{"formula": "gaseous ZrCl", "xc": "ωB97M(2)//PBE0-D3(BJ)", "remark": "spin-orbit coupling is treated only roughly; a ground state's spin is unsure", "E(BS doublet) − E(quartet) [kJ mol⁻¹]": 3.9}
{"formula": "Ir(acetylacetonate)(CO)₂ adsorbate on the Ir(211) slab", "case": "acac: acetylacetonate", "xc": "rev-vdW-DF2", "remark": "this method missed its lab check on binding energies", "ΔG of adsorption at 200 °C and a pressure of 10 Pa, harmonic adsorbate model [eV]": -2.98, "ΔG of adsorption at 300 °C and a pressure of 10 Pa, harmonic adsorbate model [eV]": -2.69, "ΔG of adsorption at 400 °C and a pressure of 10 Pa, harmonic adsorbate model [eV]": -2.40}